gas-phase dissociative ionization e⁻ + In(MeCp)Me → InMe⁺ + MeCp + 2 e⁻ / PBE0-D3(BJ)//ωB97X-D3(BJ) (remark: not checked against measurements) / minimum energy thermochemically required for the reaction at 0 K: 8.41 eV
Cl-terminated Si0.5Ge0.5(100)-(2×1) surface with one Cl per dimer atom, etch step (*Ge)(*Si)SiCl2 + Cl2(g) → (*Si)SiCl3 + *GeCl (Cl2 breaking the Si-Ge back bond; once the site has reacted with 1 Cl2), 1.22 nm² cell / HSE06-D3(BJ)//r2SCAN+rVV10 (remark: not checked against measurements; includes the strain of a crowded layer; one random arrangement of the alloy) / E_ads before reaction (negative = bound): -0.21 eV / reaction energy from the separated reactants to the product: -1.77 eV